{"formula": "wurtzite CSi", "case": "-1% uniaxial strain along [0001]", "xc": "GGA-PBEsol", "mean electron mass [electron masses]": 0.35, "experiment": "unstrained CSi (alpha, wurtzite, P63mc): electron mass = 0.6 m_e (300 K)"}